Simulation summary

epsilon-cobalt monosilicide (2 0 1) surface, without spin polarization by DFT-r2SCAN => WF 4.9 eV; vs observed: CoSi (P213): work function = 4.87 eV (polycrystal)
D022 vanadium trialuminide (1 1 1) surface (I4/mmm, tetragonal) by r2SCAN+rVV10 => WF 4.3 eV
ThTcGaH2 (Cmcm), (112) surface by DFT-r2SCAN => WF 4.0 eV
anti-CdI2-type dititanium oxide (01-12) surface (P-3m1, trigonal) by DFT-PBEsol => WF 3.6 eV